r2SCAN-D4/SMD//B3LYP-D4 gives the splitting of the germanium model compound Ge(GeH3)2(OH)-GeH3 at the Ge-Ge bond by the OH⁻ anion in water (3 added explicit waters, c(etchant) = 1 mol/L, along the associative path) (remark: this method missed its lab check) a product-complex free energy at 25 °C, referenced to the free reactants of 16.3 kJ/mol. RPBE//rev-vdW-DF2 gives the reaction cyclo[C(CCH)CCHCHCHCH]* → cyclo[CCCHCHCHCH]* + CHC* on Ru(10-15) (remark: not checked against measurements) a surface reaction energy ΔE, each adsorbate in its own cell of -0.23 eV. r2SCAN+rVV10//rev-vdW-DF2 predicts that the reaction Ru(Me-amd)2(CO)* → Ru(Me-amd)2* + CO* on Al-terminated RuAl(100) (Me-amd: N,N'-dimethylacetamidinate) (remark: the same calculation in rev-vdW-DF2 missed its lab check) has a forward activation barrier from the adsorbed reactant of 2.06 eV. ωB97M-V/SMD//B3LYP-D4 gives the first activated complex formed as NH3 breaks the Si–N bond of Si(NH2)3–NHSiH3 (a cluster mimicking silicon nitride) in aqueous medium (3 further explicit waters, etchant at 1 mol/L, associative path; at this point: Si-N forms) a Wiberg bond order between the central Si and the leaving N of 0.76, an intrinsic atomic orbital (IAO) charge on the Si center of 1.70 e, an IAO-derived partial atomic charge on the N being displaced of -1.18 e and a bond order (Wiberg) of the nascent Si–N bond of 0.18. DFT-r2SCAN predicts that a Ga atom (bonded to 4 O; 3.98 Å from the defect) at an O vacancy (charge +2; the missing O was bonded to 1 In and 2 Zn; nearest metals Zn at 2.2 Å, In at 2.4 Å, Zn at 3.0 Å, Ga at 3.1 Å and Ga at 3.2 Å) in a-InGaZnO4 at a low density of 5.24 g/cm³ (remark: such values missed their lab check; a learned potential made the glass) has a quadrupole interaction constant C_Q of the ⁷¹Ga nucleus of -15.8 MHz and a ηQ of 0.51. RPBE-D3//r2SCAN+rVV10 predicts that CH4 adsorbed on β-Si3N4(0001) with 6.0 F and 6.0 NH per nm² (coverage 0.67 per nm², intact) (remark: not checked against measurements) has an E_slab+ads − E_slab − E_ads,free of -0.18 eV. r2SCAN molecular dynamics predicts that one impact of a neutral 25 eV He atom on bare W(100) (incident along the normal, on a line that passes 0.19 Å from W 1.5 Å below the top and 0.21 Å from W 4.7 Å below the top, slab at 0 K, depths below the host's highest atom, negative above it) (remark: one trajectory, not a mean) has an instantaneous depth of the bombarding particle 11.1 fs into the trajectory of 0.53 Å, an instantaneous depth of the bombarding particle 13.7 fs into the trajectory of 0.13 Å, an instantaneous depth of the bombarding particle 17.8 fs into the trajectory of -0.99 Å, an instantaneous depth of the bombarding particle 19.8 fs into the trajectory of -1.56 Å, an instantaneous depth of the bombarding particle 21.8 fs into the trajectory of -2.13 Å and an instantaneous depth of the bombarding particle 25.6 fs into the trajectory of -3.26 Å. r2SCAN+rVV10 predicts that SiH(NMe2)3 adsorbed on bare Ge(100), with buckled dimers (p(2×2)) (coverage 0.78 per nm², intact) has a shortest bond from adsorbate N to surface Ge of 2.19 Å, a maximum adsorption-induced Si–N bond length change of 0.098 Å, a maximum adsorption-induced C–N bond length change of 0.046 Å and a maximum adsorption-induced Si–H bond length change of -0.024 Å.